DFT results

Crystal; Case; Functional; Remark; Result
amorphous HfO2 with 6.7 OH per nm²; "reaction O-H* + Hf(NEtMe)4 → O-Hf(NEtMe)3* + HNEtMe (Hf(NEtMe)4 = tetrakis(ethylmethylamido)hafnium) at a full inhibitor layer of trimethoxy(propyl)silane (bound by Si(nPr)(OMe)3 + H* → SiC5H13O2* + CH4O; 2.5 per nm²), 1.19 nm² cell, gas at 10 Pa"; transition-state theory on ωB97M-V//r²SCAN+rVV10; "not checked against measurements; from a constrained structure, not a true saddle; one patch of a glass that a learned potential made; with estimated vibrations"; log10 of the first-order rate constant for reaction of the adsorbed species, in s⁻¹, at 250 °C -23.9
bare TiN(100); reaction AlMe2(OiPr) → AlMe(OiPr)* + Me* (AlMe2(OiPr) = isopropoxodimethylaluminium), 1.16 nm² cell, gas at 10 Pa; transition-state theory on optB88-vdW//r²SCAN+rVV10; "r2SCAN+rVV10 missed its lab check on sticking probabilities; with estimated vibrations"; log10 of the first-order rate constant for reaction of the adsorbed species, in s⁻¹, at 250 °C -6.1
amorphous SiO2 with 4.1 OH/nm²; "reaction O-[C6H15Si]* + MoCl5 → O-MoCl4* + [C6H15Si]Cl at a full inhibitor layer of butyl(dimethylamino)dimethylsilane (bound by SiMe2(nBu)(NMe2) + H* → SiC6H15* + C2H7N; 2.1 per nm²), less one molecule per cell,, 1.45 nm² cell, gas at 10 Pa"; transition-state theory on optB88-vdW//r²SCAN+rVV10; "not checked against measurements; one patch of a glass that a learned potential made; the slab has a lower form; with estimated vibrations"; log10 of the first-order rate constant for reaction of the adsorbed species, in s⁻¹, at 400 °C -3.3
monoclinic ZrO2(-111), hydroxylated (4.5 bridging OH per nm²); "reaction O-H* + MoCl5 → O-MoCl4* + HCl at a full inhibitor layer of (dimethylamino)trimethylsilane (bound by SiMe3(NMe2) + H* → SiC3H9* + C2H7N; 3.0 per nm²), 1.33 nm² cell, gas at 10 Pa"; transition-state theory on optB88-vdW//r²SCAN+rVV10; "not checked against measurements; from a constrained structure, not a true saddle; with estimated vibrations"; log10 of the first-order rate constant for reaction of the adsorbed species, in s⁻¹, at 400 °C -6.5
clean tungsten (110) surface; "reaction MoO2Cl2 → MoOCl2* + O* at a full inhibitor layer of acetic acid (bound by AcOH → C2H3O2* + ½ H2; 7.4 per nm²), 1.48 nm² cell, gas at 10 Pa"; transition-state theory on rev-vdW-DF2//r²SCAN+rVV10; "not checked against measurements; from a constrained structure, not a true saddle; the adsorbed precursor is ionized, so this holds only at about one per cell; the inhibitors move aside, over an unknown barrier; the top may be a constrained point on the way into the layer; with estimated vibrations"; log10 of the first-order rate constant for reaction of the adsorbed species, in s⁻¹, at 400 °C -7.1
amorphous Al2O3 with 7.2 OH/nm²; reaction WF6 → WF5* + F*, 1.11 nm² cell, gas at 10 Pa; transition-state theory on optB88-vdW//r²SCAN+rVV10; "r2SCAN+rVV10 missed its lab check on sticking probabilities; a higher saddle may lie on the way; includes a surface proton's move; one patch of a glass that a learned potential made; other bonds change too; the saddle may be that of another motion; the slab has a lower form"; log10 of the first-order rate constant for reaction of the adsorbed species, in s⁻¹, at 250 °C 10.0
amorphous Ta2O5 with 4.7 OH per nm²; "reaction O-[C3H9Si]* + Hf(NMe2)4 → O-Hf(NMe2)3* + [C3H9Si]NMe2 (Hf(NMe2)4 = tetrakis(dimethylamido)hafnium) at a full inhibitor layer of (dimethylamino)trimethylsilane (bound by SiMe3(NMe2) + H* → SiC3H9* + C2H7N; 3.9 per nm²), less one molecule per cell,, 1.27 nm² cell, gas at 10 Pa"; transition-state theory on optB88-vdW//r²SCAN+rVV10; "not checked against measurements; from a constrained structure, not a true saddle; one patch of a glass that a learned potential made; the slab has a lower form; with estimated vibrations"; log10 of the first-order rate constant for reaction of the adsorbed species, in s⁻¹, at 250 °C -9.5
amorphous TiO2 with 4.1 OH/nm²; "reaction O-H* + Hf(NMe2)4 → O-Hf(NMe2)3* + HNMe2 (Hf(NMe2)4 = tetrakis(dimethylamido)hafnium) at a full inhibitor layer of butylphosphonic acid (bound by BuPO3H2 + OH* → PC4H10O3* + H2O; 3.4 per nm²), less one molecule per cell,, 1.46 nm² cell, gas at 10 Pa"; transition-state theory on optB88-vdW//r²SCAN+rVV10; "not checked against measurements; an unconfirmed saddle; one patch of a glass that a learned potential made; the reference layer relaxed to a lower form; with estimated vibrations"; log10 of the first-order rate constant for reaction of the adsorbed species, in s⁻¹, at 250 °C 3.2
wurtzite CoO(0001) with 5.7 bridging OH per nm² (a model of native cobalt oxide); "reaction O-H* + Ru(EtCp)2 → O-Ru(EtCp)* + EtCpH (Ru(EtCp)2 = bis(ethylcyclopentadienyl)ruthenium) at a full inhibitor layer of acetylacetone (enol) (bound by Hacac + OH* → C5H7O2* + H2O; 2.8 per nm²), less one molecule per cell,, 1.40 nm² cell, gas at 10 Pa"; transition-state theory on optB88-vdW//r²SCAN+rVV10; "not checked against measurements; an unconfirmed saddle; other bonds change too; this method nearly closes the oxide's gap; with estimated vibrations"; log10 of the first-order rate constant for reaction of the adsorbed species, in s⁻¹, at 250 °C -10.6
clean ruthenium (0001) surface; "reaction [C4H10O3P]H* + Ru(EtCp)(dmpd) → [C4H10O3P]Ru(EtCp)* + Hdmpd (Ru(EtCp)(dmpd) = (2,4-dimethylpentadienyl)(ethylcyclopentadienyl)ruthenium) at a full inhibitor layer of butylphosphonic acid (bound by BuPO3H2 → PC4H10O3* + ½ H2; 5.7 per nm²), less one molecule per cell,, 1.57 nm² cell, gas at 10 Pa"; transition-state theory on optB88-vdW//r²SCAN+rVV10; "not checked against measurements; from a constrained structure, not a true saddle; the reference layer relaxed to a lower form; with estimated vibrations"; log10 of the first-order rate constant for reaction of the adsorbed species, in s⁻¹, at 250 °C -24.2
clean copper (111) surface; "reaction HfCp2Cl2 → Hf(C5H5)2Cl* + Cl* (HfCp2Cl2 = dichlorobis(cyclopentadienyl)hafnium) at a full inhibitor layer of acetic acid (bound by AcOH → C2H3O2* + ½ H2; 6.7 per nm²), less one molecule per cell,, 1.48 nm² cell, gas at 10 Pa"; transition-state theory on rev-vdW-DF2//r²SCAN+rVV10; "not checked against measurements; the inhibitors move aside, over an unknown barrier; with estimated vibrations"; log10 of the first-order rate constant for reaction of the adsorbed species, in s⁻¹, at 250 °C -3.6
a-Si3N4 slab terminated by NH2 (4.3 nm⁻²) and NH (4.3 nm⁻²); "reaction N-H* + MoO2Cl2 → N-MoO2Cl* + HCl at a full inhibitor layer of pivalic acid (bound by tBuCOOH + NH2* → C5H9O2* + NH3; 3.4 per nm²), 1.16 nm² cell, gas at 10 Pa"; transition-state theory on optB88-vdW//r²SCAN+rVV10; "not checked against measurements; from a constrained structure, not a true saddle; its edge-sharing tetrahedra may be unusually reactive; one patch of a glass that a learned potential made; the slab has a lower form; with estimated vibrations"; log10 of the first-order rate constant for reaction of the adsorbed species, in s⁻¹, at 400 °C -13.7
clean cobalt (0001) surface; reaction Ta(NMe2)5 → Ta(NMe2)4* + NMe2* (Ta(NMe2)5 = pentakis(dimethylamido)tantalum), 0.84 nm² cell, gas at 10 Pa; transition-state theory on optB88-vdW//r²SCAN+rVV10; "r2SCAN+rVV10 missed its lab check on sticking probabilities; crowded by its periodic images; with estimated vibrations"; log10 of the first-order rate constant for reaction of the adsorbed species, in s⁻¹, at 250 °C 0.0
clean molybdenum (110) surface; reaction benzotriazole → C6H4N3* + H* (by N-H scission), 1.12 nm² cell, gas at 10 Pa; transition-state theory on optB88-vdW//r²SCAN+rVV10; "r2SCAN+rVV10 missed its lab check on sticking probabilities; with estimated vibrations"; log10 of the first-order rate constant for reaction of the adsorbed species, in s⁻¹, at 250 °C 4.8
Si(100) (2×1) reconstructed surface with every dimer atom capped by one H; reaction Si-H* + MoCp2H2 → Si-MoH(C5H5)2* + H2 (MoCp2H2 = bis(cyclopentadienyl)dihydridomolybdenum), 1.18 nm² cell, gas at 10 Pa; transition-state theory on rev-vdW-DF2//r²SCAN+rVV10; "this method missed its lab check on sticking probabilities; with estimated vibrations"; log10 of the first-order rate constant for reaction of the adsorbed species, in s⁻¹, at 250 °C -2.5